Simulation summary

amorphous HfO<sub>2</sub> with a surface fluorine density of 6.7 nm⁻², surface Hf atom (bonded to 5 O and F, and to C of the adsorbate; 3.3 Å below the adsorbate-free surface's top heavy atom) beside intact adsorbed InMe3, 0.84 nm⁻² coverage
functional: r2SCAN ΔSCF on r2SCAN+rVV10 geometries
remark: its lab check passed, but had no case like this; one small patch, and a learned potential made the glass; the surface is metastable, as it has a lower form; its calibration, in a metal, may not carry over; less sure for a transition metal in a compound
core-level Hf 4f7/2 binding energy (from the vacuum level of the adsorbate-free surface, calibrated to one measured line): 22.63 eV